Computed values

When MnO2 (pyrolusite, β, P42/mnm) is measured, the formation enthalpy is -520.03 kJ/mol, or -1.7966 eV/atom. Within DFT-PBE, MnO2 (P2/m, no. 10) is found to have a formation energy from the elements of -1.63 eV/atom.
K6BiH2Br (Fm-3m, no. 225) was studied in r²SCAN+rVV10, where its formation energy from the elements equals -0.70 eV/atom.
In the lab, As2Te3 (C2/m) shows a formation enthalpy of -0.0781 eV/atom (298 K). beta-As2Te3 (R-3m, no. 166) was studied in r²SCAN+rVV10, where its formation energy from the elements equals 0.01 eV/atom.
MgCd2WO6 (C2/m) was studied in HSEsol, where its formation energy from the elements equals -1.93 eV/atom.
FePtF6 (R-3, no. 148) was studied in r²SCAN+U, where its formation energy from the elements equals -1.96 eV/atom.
Measurements on TiCl3 (BiI3 type, R-3) find a formation enthalpy of -172.5 kcal/mol (298 K). TiCl3 (P6_3/mcm, no. 193) was studied in DFT-PBE, where its formation energy from the elements equals -1.68 eV/atom.
PaO2F (R-3m, no. 166) was studied in r²SCAN+rVV10, where its formation energy from the elements equals -3.93 eV/atom.
Cs2CdBr4 (Ama2, no. 40) was studied in r²SCAN+rVV10, where its formation energy from the elements equals -1.61 eV/atom.